DFT results

At the r²SCAN+rVV10 level, a gain peak (mostly the antisymmetric deformation of CH3 bonded to Si) in the infrared difference spectrum (after less before, reacting groups only, field normal to the surface, 20 cm-1 line width) of the step SiMe2(NMe2)2 → SiMe2(NMe2)* + NMe2* on bare monoclinic HfO2(-111) (1.3 nm² cell) (remark: such values missed their lab check in r2SCAN+rVV10; the product may have lower forms) shows a harmonic wavenumber of 1445 cm-1.
According to HSE06-D3(BJ), the band of the Si-O stretch of OH bonded to Si (mixed with the motion of the slab's own bonds; the lower in wavenumber of 2 such; one mode per cell) at the reacting site before the step O-HfCl3* + H2O2 → O-HfCl2(OOH)* + HCl (earlier: HfCl4 binds at O-H and loses Cl as HCl) on α-cristobalite SiO2(101) surface with 4.9 single silanol groups per nm² (A_cell = 1.6 nm²) (remark: such values missed their lab check in r2SCAN+rVV10) has a harmonic wavenumber of 944 cm-1.
At the r²SCAN+rVV10 level, the band of the antisymmetric deformation of CH3 bonded to Al and Ir (the higher in wavenumber of 2 such; one mode per cell) at the reacting site before the step Cl* + AlMe2* → AlMe2Cl (earlier: AlMe2Cl monomer dissociates at its bond to Cl) on Ir(111) (clean) (A_cell = 1.0 nm²) (remark: such values missed their lab check in r2SCAN+rVV10) shows a harmonic wavenumber of 1464 cm-1 and a harmonic wavenumber with D in place of H of 1054 cm-1.
At the r2SCAN level, Al on Ge's site next to N on Ge's site in diamond-cubic Ge (Fd-3m) (at the measured lattice, charge -2, Cs symmetry, local vibrational mode: the 2nd highest of 5) (remark: the cell may be too small) shows a harmonic wavenumber of 594 cm-1, a harmonic wavenumber (64-site cell, one k-point) of 572 cm-1 and a harmonic wavenumber (¹⁵N in place of ¹⁴N at the defect's N) of 576 cm-1.